Computed values

compound	space group	case	method	remark	result
orthorhombic Rh$_2$B	#62	-	vdW-DF-cx	doubtful: it includes the strain energy of another functional's geometry	formation energy -0.21 eV/atom
tetragonal NaCsTe(1 0 0) surface	#129	7.9 Å film	HSE06	-	theoretical smallest direct gap 2.299 eV
Na2Li2ZrSO3	Cm	-	PBEsol	doubtful	mean electron effective mass 1.44 m_e
tetragonal Ni$_4$CoMnMg$_2$N$_2$	#139	-	vdW-DF2	not the ground state	formation energy -0.18 eV/atom
Zn$_2$Cu$_7$	-	(10$\bar{1}$0) surface slab, about 12 Å thick	HISS	-	density of states within about 0.2 eV of the Fermi level 0.226 states/eV per atom
Cu2HgSnTe4	I-42m	Re substituting for Hg, 1 in 4	MS-PBEl	doubtful: the moment doesn't fit the electron count, so bands are partly filled on this k-mesh	theoretical gap between filled and empty levels 0.000 eV
tetragonal Sr$_2$Ca$_2$SbBiO(1 0 0) surface	#107	4.8 Å film	r²SCAN+rVV10	-	ionization energy 3.11 eV
hexagonal ZnAuSc	#189	-	HSE06	-	theoretical band gap 0.00 eV
monoclinic Rh$_7$Nb$_3$(1 0 0) surface	#12	20.6 Å film	HSE12s	doubtful: it includes the strain energy of another functional's geometry	surface energy 2.55 J/m2
BiSnIn	-	(100) surface slab, about 9 Å thick, with Hg for the outermost In	HSE06	-	theoretical band gap 0.00 eV
fluorite-type Sn$_2$Pt	-	Mn atom occupying a Sn lattice site (Mn$_{Sn}$), 1 in 16	TASK	-	density of states within about 0.4 eV of the Fermi level 0.267 states/eV per atom; spin polarisation near the Fermi level 2.20 %; net spin moment of the cell 4.662 μB; largest spin moment on one atom 4.437 μB
BaAu2In	R-3m	Sr substituting for Ba, 1 in 8	r2SCAN	-	density of states within about 0.4 eV of the Fermi level 0.510 states/eV per atom
tetragonal Ga$_2$Pd$_7$Sc	#139	-	r2SCAN	-	density of states within about 0.2 eV of the Fermi level 0.168 states/eV per atom
orthorhombic Ag$_2$RaSiS$_4$	#23	-	HSE06	-	onset of strong absorption (10 per μm) 3.830 eV; reflectance at 589 nm 19.25 %; refractive index at 589 nm 2.564; extinction coefficient at 589 nm 0.000; refractive index at 193 nm 2.657; extinction coefficient at 193 nm 1.648
Zr5Ag	P4/mmm	(101) surface, 6.1 Å film	HSE06	-	work function 3.41 eV
tetragonal TiZrSi	#129	-	LDA	-	density of states within about 0.2 eV of the Fermi level 0.883 states/eV per atom
trigonal Cu$_2$CeLiP$_2$	#164	-	HSEsol	-	net magnetic moment 0.17 μB/atom
Rh2NiGa3	P4/mmm	-	SG4	-	density of states within about 0.2 eV of the Fermi level 0.507 states/eV per atom
AgBrCl	-	neutral Ag vacancy in a sheet, 36-atom cell	r²SCAN+D3(BJ)-ATM	doubtful	work function 6.56 eV
Ta2MoCo9	P-3m1	-	LDA	doubtful: it includes the strain energy of another functional's geometry	formation energy -0.27 eV/atom
MoSSe	R3m	sheet, 4 layers	HISS	-	theoretical smallest direct gap 2.041 eV; hole mass (harmonic mean over directions) 0.812 m_e
β-tungsten	-	substitutional Ag impurity (Ag$_{W}$) (14-fold site), 3.12% Ag	LAK	-	density of states within about 0.4 eV of the Fermi level 0.391 states/eV per atom
orthorhombic Al$_3$P$_2$Sb	#44	neutral Al vacancy (V$_{Al}$) (next to 2 P and 2 Sb), 54-atom cell	r2SCAN	-	theoretical widest gap near the Fermi level 0.256 eV; theoretical gap between filled and empty levels 0.000 eV
orthorhombic ZnAg$_6$Au$_5$(0 0 1) surface	#71	12.0 Å film	HSE06	-	work function 4.46 eV